First-principles data

When VRuSi (F4̄3m) is calculated with PET-OMat-S (machine-learned potential), the single-crystal elastic constant C11 is 154.2 GPa, the single-crystal elastic constant C12 is 159.0 GPa and the single-crystal elastic constant C44 is 13.72 GPa.
We ran SevenNet-0 (machine-learned potential) on Ca₂NF (calcium nitride fluoride) (P3̄m1) and found that its single-crystal elastic constant C11 is 140.1 GPa, its single-crystal elastic constant C12 is 55.19 GPa, its single-crystal elastic constant C13 is 15.40 GPa, its single-crystal elastic constant C33 is 157.8 GPa and its single-crystal elastic constant C44 is 1.99 GPa.
When ThY (Pm3̄m) is calculated with SevenNet-0 (machine-learned potential) (remark: doubtful: the cell is unstable against strain in DFT), the single-crystal elastic constant C11 is 34.87 GPa, the single-crystal elastic constant C12 is 50.47 GPa and the single-crystal elastic constant C44 is 10.24 GPa.
We ran SevenNet-0 (machine-learned potential) on CuZnSn2O6 (R3) and found that its single-crystal elastic constant C11 is 224.5 GPa, its single-crystal elastic constant C12 is 150.8 GPa, its single-crystal elastic constant C13 is 99.58 GPa, its single-crystal elastic constant C33 is 180.0 GPa and its single-crystal elastic constant C44 is -19.68 GPa.
When Au₄Cu₂Pd₃Sn₃ (P3m1) is calculated with MACE-MPA-0 (machine-learned potential), the single-crystal elastic constant C11 is 75.96 GPa, the single-crystal elastic constant C12 is 85.42 GPa, the single-crystal elastic constant C13 is 69.22 GPa, the single-crystal elastic constant C33 is 113.5 GPa and the single-crystal elastic constant C44 is 20.52 GPa.
We ran PET-OMAD-S (machine-learned potential) on LiRhPtBi (F4̄3m) and found that its single-crystal elastic constant C11 is 57.82 GPa, its single-crystal elastic constant C12 is 164.5 GPa and its single-crystal elastic constant C44 is 46.07 GPa.
When PbSi₂CGe₂ (P3m1) is calculated with PET-OMAD-S (machine-learned potential), the single-crystal elastic constant C11 is 114.3 GPa, the single-crystal elastic constant C12 is 53.47 GPa, the single-crystal elastic constant C13 is 34.53 GPa, the single-crystal elastic constant C33 is 103.5 GPa and the single-crystal elastic constant C44 is 0.14 GPa.
We ran PET-OMat-S (machine-learned potential) on Sr₂PbMoO₆ (Fm3̄m) and found that its single-crystal elastic constant C11 is 199.6 GPa, its single-crystal elastic constant C12 is 43.13 GPa and its single-crystal elastic constant C44 is -282.5 GPa.
When PdAg4Cd2In (R-3m) is calculated with MACE-MPA-0 (machine-learned potential), the single-crystal elastic constant C11 is 120.3 GPa, the single-crystal elastic constant C12 is 66.47 GPa, the single-crystal elastic constant C13 is 46.21 GPa, the single-crystal elastic constant C33 is 124.5 GPa and the single-crystal elastic constant C44 is 14.27 GPa.
We ran PET-OMat-S (machine-learned potential) on LaBi₂FeO₆ (R3) and found that its single-crystal elastic constant C11 is 137.9 GPa, its single-crystal elastic constant C12 is 114.6 GPa, its single-crystal elastic constant C13 is 50.26 GPa, its single-crystal elastic constant C33 is 99.20 GPa and its single-crystal elastic constant C44 is 25.27 GPa.
We ran PET-OMat-S (machine-learned potential) on Sn₃Ge₂Si₉ (R3m) and found that its single-crystal elastic constant C11 is 103.5 GPa, its single-crystal elastic constant C12 is 35.61 GPa, its single-crystal elastic constant C13 is 50.50 GPa, its single-crystal elastic constant C33 is 91.12 GPa and its single-crystal elastic constant C44 is -38.97 GPa.
We ran optB88-vdW on SnMgO₂ (P4mm) (remark: doubtful: the cell is unstable against strain in DFT) and found that its single-crystal elastic constant C11 is 98.87 GPa, its single-crystal elastic constant C12 is 78.21 GPa, its single-crystal elastic constant C13 is 13.44 GPa, its single-crystal elastic constant C33 is 22.13 GPa and its single-crystal elastic constant C44 is -0.15 GPa.
We ran PBE+D3(BJ) on CuSnO₂ (P4/nmm) (remark: doubtful: the cell is unstable against strain in DFT) and found that its single-crystal elastic constant C11 is 171.1 GPa, its single-crystal elastic constant C12 is 110.4 GPa, its single-crystal elastic constant C13 is 12.67 GPa, its single-crystal elastic constant C33 is 40.07 GPa and its single-crystal elastic constant C44 is -31.95 GPa.
When InGa₂N₂Sb (P3m1) is calculated with PET-MAD-S 1.6 (machine-learned potential), the single-crystal elastic constant C11 is 199.7 GPa, the single-crystal elastic constant C12 is 93.01 GPa, the single-crystal elastic constant C13 is 11.02 GPa, the single-crystal elastic constant C33 is 116.1 GPa and the single-crystal elastic constant C44 is -14.98 GPa.
When Pt₄SiGe₃ (R3) is calculated with MACE-MPA-0 (machine-learned potential), the single-crystal elastic constant C11 is 137.9 GPa, the single-crystal elastic constant C12 is 137.6 GPa, the single-crystal elastic constant C13 is 141.8 GPa, the single-crystal elastic constant C33 is 168.3 GPa and the single-crystal elastic constant C44 is 40.66 GPa.
We ran MACE-MPA-0 (machine-learned potential) on MgCrO₄ (magnesium chromate(VI)) (I4₁/amd) (remark: doubtful: the cell is unstable against strain in DFT) and found that its single-crystal elastic constant C11 is 128.0 GPa, its single-crystal elastic constant C12 is 63.98 GPa, its single-crystal elastic constant C13 is 74.19 GPa, its single-crystal elastic constant C33 is 163.9 GPa and its single-crystal elastic constant C44 is -55.82 GPa.